Simulation summary

* ThPa3O8 [R-3m]: DFT (r2SCAN) computed whole band gap of the insulating spin 4.62 eV
* Sc3HfZr [No. 12]: DFT (r2SCAN) formation energy 0.06 eV per atom